{"formula": "nitrogen-decorated oxygen vacancy close to the a-Al2O3/bixbyite-In2O3(001) interface", "case": "1.2 Å into the amorphous Al2O3 from interface 1", "xc": "HISS", "remark": "one site in one model; the passivant doesn't stay bonded at the defect; includes a wider rearrangement of the stack; the same calculation in HSE06 missed its lab check", "transition level above valence band of bixbyite In2O3 (+5/+4) [eV]": 1.66}